Task: estimate the r2SCAN result for the (0001) surface of TbLu [P-6m2].
Answer: adsorption energy of H by r2SCAN -1.149 eV, adsorption energy of CO by r2SCAN -3.25 eV and adsorption energy of H less that of CO by r2SCAN 2.10 eV

Q: What does r2SCAN give for a (001)-oriented beta-MgAgSb surface?
A: The adsorption energy of H by r2SCAN is 0.71 eV, the adsorption energy of CH3 by r2SCAN is 1.08 eV and the adsorption energy of H less that of CH3 by r2SCAN is -0.37 eV.